Calculations on a surface Zn atom (bonded to H and 3 O; 1.4 Å below the adsorbate-free surface's top heavy atom) beside reacted B2H6 (rearranged) on hydroxylated w-ZnO(0001) with a bridging OH coverage of 5.6 nm⁻² (θ = 0.92 nm⁻²) with PBEsol ΔSCF on r2SCAN+rVV10 geometries (remark: its lab check passed, but had no case like this; the slab has an unscreened polarization field; the slab's own field lowers the top's lines by roughly 0.2 eV against the substrate's; its calibration, in a metal, may not carry over; other products may be lower) yield a Zn 2p3/2 binding energy (referenced to the vacuum level of the adsorbate-free surface, calibrated to one measured line) of 1024.46 eV.